Compound	Symmetry	Method	Interband contribution to ε2 at 3 eV	Interband contribution to ε2 at 5 eV
AuRh2Sn	Fm-3m, No. 225	r2SCAN	12	7.6
D024 HfPt3	P63/mmc, No. 194	r2SCAN	29	12
Cu3MgY4	Pmmm, No. 47	r2SCAN	8.2	6.6
Mn6GeSi	P4/mmm	r2SCAN	17	9.5